Simulation summary

formula & symmetry & case & functional & result \\
\hline
Ti5Co4Pd & P4/mmm & Zn substituting for Co (13-fold site), 1 in 16 & PBEsol & lattice parameter a 2.925 Å; c-axis length 15.55 Å; average of the 13 shortest interatomic distances from the doping site 2.743 Å; per-atom volume change ΔV/V$_0$ 0.762 % \\
Cd6HgS4Se3 & R3m & Zn substituting for Cd (site 4 of 6), 1 in 18 & HSE06 & computed largest spacing between adjacent energy levels near the Fermi level 1.351 eV; computed HOMO-LUMO gap 1.351 eV \\
VRh8 & I4/mmm & - & MS1 & density of states N(E) averaged over approximately E$_F$ ± 0.2 eV 0.969 states/eV per atom \\
Hf$_2$NiC & #63 & (1 1 0) surface plane, 6.5 Å film & PBEsol & specific surface energy 2.74 J m-2 \\